At the MACE-MPA-0+D3(BJ) (machine-learned potential) level, ordered Al0.875In0.125N in P3m1 shows an excess enthalpy over a mechanical mixture of P63mc InN and P63mc AlN of 30.29 meV per atom. At the LAK level, the aluminum indium nitride Al5InN6 in P31m (remark: doubtful: it includes the strain energy of another functional's geometry) shows an excess enthalpy over a mechanical mixture of P63mc InN and P63mc AlN of 30.57 meV per atom.